First-principles data

* Pd2AuGa [Fmmm], 197Au Mössbauer spectrum: r²SCAN ΔE$_Q$(Au) -1.63 mm/s, electric field gradient V$_{zz}$ at Au -15.4 ×10²¹ V/m², gold electric field gradient (EFG) asymmetry parameter 0.04